r2SCAN-D4//ωB97X-D3(BJ) gives the gas-phase ion-pair formation e⁻ + LaCl2(NHMe) → LaCl(NHMe)⁺ + Cl⁻ + e⁻ (remark: not checked against measurements) a thermodynamic energy threshold E_thr at 0 K of 7.04 eV.
optB88-vdW//rev-vdW-DF2 gives SiHI* dissociation to SiI* + H* on the CoSi(100) surface exposing both Co and Si (remark: not checked against measurements; a bond is so stretched that an adsorbate may be little more than its pieces) a ΔrE for separately adsorbed species of -0.03 eV.
HSE06 (relaxed in HSE06) + transition-state theory with r2SCAN prefactors gives interstitial H in amorphous InGaZnO4 (cooled at 270 K/ps) (168-atom sample no. 5) (remark: a learned potential made the glass; the activation energy is too high, to judge by measurements) a lg(D / cm² s⁻¹) at 100 °C, Fermi level at EC, with trapping at charge -1 of -15.6, a lg(D / cm² s⁻¹) at 200 °C, Fermi level at EC, with trapping at charge -1 of -12.4, a lg(D / cm² s⁻¹) at 300 °C, Fermi level at EC, with trapping at charge -1 of -10.4 and a lg(D / cm² s⁻¹) at 400 °C, Fermi level at EC, with trapping at charge -1 of -9.1.
r²SCAN predicts that the antiphase boundary on (110) in ZnS (F-43m) (after sliding sideways from the ideal structure, under 3% compressive strain along the plane's normal, counting the work against that constant stress) (remark: not checked against measurements) has a planar fault energy of 2590 mJ/m².